Computed values

formula	symmetry	system	functional	remark	result
TiPdGe	P6̄2m	-	r2SCAN+rVV10	-	average DOS within approximately ±0.2 eV of the Fermi level 0.442 states/eV per atom
NbZr₄N₅	Immm	-	vdW-DF-cx	-	average DOS within approximately ±0.2 eV of the Fermi level 0.370 states/eV per atom
ZrSnS₃Se	P3m1	in the unit cell of VSnS₃Se	PBE+rVV10L	-	average DOS within approximately ±0.2 eV of the Fermi level 0.087 states/eV per atom
FeMn₂CSn	P4/mmm	2 GPa	DFT (PBE)	-	average DOS within approximately ±0.2 eV of the Fermi level 0.912 states/eV per atom; degree of spin polarisation around E_F -13.40 %; maximum site-projected spin moment 1.306 μB
Ca₃Pb	Pm3̄m	-	DFT (r2SCAN)	doubtful	average DOS within approximately ±0.2 eV of the Fermi level 0.142 states/eV per atom
NiPt₂	Fm3̄m	-	DFT (PBE)	-	average DOS within approximately ±0.2 eV of the Fermi level 1.269 states/eV per atom; ⟨v_F⟩ 2.147 10⁵ m/s; degree of spin polarisation around E_F -41.72 %; maximum site-projected spin moment 0.903 μB
W₅Mo₃	P2	8 GPa	rSCAN	-	average DOS within approximately ±0.2 eV of the Fermi level 0.456 states/eV per atom
YSb	Fm3̄m	in the unit cell of YAs	PW91	-	average DOS within approximately ±0.2 eV of the Fermi level 0.149 states/eV per atom
PtPdNi₂Si₄	Pm	ε_biax = +2% in the (100) plane	revPBE	-	average DOS within approximately ±0.2 eV of the Fermi level 0.300 states/eV per atom
Sn₂C₃Si₃	P3m1	-	DFT (r2SCAN)	-	average DOS within approximately ±0.2 eV of the Fermi level 0.202 states/eV per atom
Ag3Sb	Pmm2	+4.5% shear strain between [001] and [010]	DFT (PBE)	-	average DOS within approximately ±0.2 eV of the Fermi level 0.294 states/eV per atom; ⟨v_F⟩ 9.356 10⁵ m/s; energy relative to the unstrained structure 2.944 meV per atom; shear stress 1.023 GPa
Cr₃Co₃Ir₂	P6̄m2	-	RPBE	-	average DOS within approximately ±0.2 eV of the Fermi level 1.009 states/eV per atom